Simulation summary

We ran HSE06 on Mo in an interstitial position in monoclinic hafnium dioxide [#14] (charge +2, spin 1, about Ci symmetry, nucleus: Mo with 6 O at 2.05 to 2.37 Å and 2 Hf at 2.56 Å, part of the defect and with the most spin) (remark: not checked against measurements; the ground state is unsure) and found that its quadrupole coupling eQVzz/h of ⁹⁵Mo is -12.7 MHz and its field-gradient asymmetry η is 0.17.